First-principles data

| compound | space group | case | functional | remark | result |
|---|---|---|---|---|---|
| β-Ge3N4 | P63/m | neutral N vacancy (site 1 of 2), 28-atom cell | DFT (PBEsol) | doubtful | net spin magnetization integrated over the cell 0.407 μ_B; maximum local spin moment 0.020 μ_B |
| (100) ordered InP0.6As0.4 surface | I-4m2 | 8.4 Å thick | HSE06 hybrid DFT | - | ionization potential 5.5 eV |